Simulation summary

## rhombohedral PtPdTe₃ (R3̄m)
r2SCAN, with a core hole results
mean EB(Te 3d5/2) with the core hole included: 572.88 eV
site-to-site spread in Te 3d5/2 binding energy (max − min): 0.44 eV